{"formula": "HfO₂ (polar orthorhombic Pca2₁) doped with Sr on 3.12% of the cation sublattice and charge-balanced by vacancies on 1.56% of O sites", "case": "(111) film, 0% epitaxial strain, one Hf₃₁SrO₆₃ SQS supercell", "xc": "r²SCAN+rVV10", "average effective coordination number of Sr": 6.3, "d_mean(Sr), bond length [Å]": 2.435, "average effective coordination number of Hf": 6.7, "d_mean(Hf), bond length [Å]": 2.128, "average effective coordination number of O": 3.4, "d_mean(O), bond length [Å]": 2.129}